HSE06 gives CaBO₂(OH) (space group P2₁/c) a frequency of the most intense IR-active phonon with the HSE06 hybrid functional of 2985 cm⁻¹, a maximum IR mode intensity calculated with HSE06 of 1556 km/mol per formula unit, a total IR intensity per unit volume (HSE06) of 92.73 km/mol per Å³, a HSE06 IR intensity ratio I_max/ΣI of 26 % and a highest Γ-point phonon frequency without LO–TO splitting (HSE06) of 3080 cm⁻¹.